{"compound": "In₂Mg₂Ca₃", "system": "(001)-oriented film, ~10 Å thick, indexed on the ordered crystal's axes, outermost Ca replaced by Li", "method": "HSE06", "calculated band gap [eV]": 0.0}
{"compound": "Cu2SiTe3", "space_group": "Imm2", "system": "(100) surface, 6.3 Å film", "method": "HSE06", "calculated band gap [eV]": 0.0}
{"compound": "MgScPt", "space_group": "Pnma", "system": "(001) surface, 16.5 Å film", "method": "r2SCAN", "calculated band gap [eV]": 0.0}
{"compound": "TaSn₂VTe₂Se₆", "space_group": "Pm", "method": "v2-sregTM", "calculated band gap [eV]": 0.0}
{"compound": "GaHg₂Cu₅", "space_group": "Fmmm", "method": "HISS", "calculated band gap [eV]": 0.0}
{"compound": "NbK₂FrO₄(100) surface", "space_group": "I4̄2m", "system": "13.0 Å thick layer", "method": "PBEsol", "calculated band gap [eV]": 3.1}
{"compound": "BaZnO2", "space_group": "Pna21", "system": "(100) surface, 12.6 Å film", "method": "r2SCAN+D3(BJ)", "calculated band gap [eV]": 2.2}
{"compound": "Zr2TiRh3", "space_group": "Immm", "method": "SG4", "calculated band gap [eV]": 0.0}
{"compound": "Ti4Co3", "space_group": "P63/m", "system": "(0001) surface, 10.5 Å film", "method": "r2SCAN", "calculated band gap [eV]": 0.0}
{"compound": "Ga₂Ca₂O₅", "space_group": "Ima2", "method": "N12-SX", "calculated band gap [eV]": 4.1}
{"compound": "MnY₂AsO₈(100) surface", "space_group": "I4̄m2", "system": "10.6 Å thick layer", "method": "HSE06", "calculated band gap [eV]": 3.0}
{"compound": "SnZnTi₂(100) surface", "space_group": "I4/mmm", "system": "6.0 Å thick layer", "method": "HSE06", "calculated band gap [eV]": 0.0}
{"compound": "chalcopyrite Ga₀.₅Al₀.₅As(110) surface", "system": "10.0 Å thick layer", "method": "HISS+SOC", "calculated band gap [eV]": 1.6}
{"compound": "Ir₂Y₅LaO₁₄", "space_group": "C2/m", "method": "HSE06", "remark": "doubtful", "calculated band gap [eV]": 1.0}
{"compound": "CuAlW₅Ti", "space_group": "Pmm2", "method": "PBEsol", "calculated band gap [eV]": 0.0}
{"compound": "Cu₂Ba₃O₅", "system": "(010)-oriented film, ca. 8 Å thick, in the ordered crystal's own setting", "method": "PBEsol", "calculated band gap [eV]": 0.0}
{"compound": "Ru2CoAl3", "space_group": "P-3m1", "system": "(10-10) surface, 10.8 Å film", "method": "PBEsol", "calculated band gap [eV]": 0.0}
{"compound": "NiCo₂(100) surface", "space_group": "I4/mmm", "system": "3.7 Å thick layer", "method": "PBEsol+DMFT", "calculated band gap [eV]": 0.0}
{"compound": "SnIn₃Au₃", "space_group": "R3̄", "method": "HSE06", "calculated band gap [eV]": 0.0}
{"compound": "Fe₁₁Si(010) surface", "space_group": "Cmmm", "system": "11.8 Å thick layer", "method": "PBEsol", "calculated band gap [eV]": 0.0}
{"compound": "Zn₅Au", "space_group": "P2₁/m", "method": "vdW-DF3-opt2", "calculated band gap [eV]": 0.0}
{"compound": "InCuSrSe₃(010) surface", "space_group": "P2₁/m", "system": "8.1 Å thick layer", "method": "HSE12", "calculated band gap [eV]": 2.6}
{"compound": "KHI2", "space_group": "I4/mcm", "system": "(100) surface, 7.9 Å film", "method": "HSE06", "calculated band gap [eV]": 5.0}
{"compound": "CsTaCl6", "space_group": "C2/m", "method": "sX-LDA", "calculated band gap [eV]": 3.5}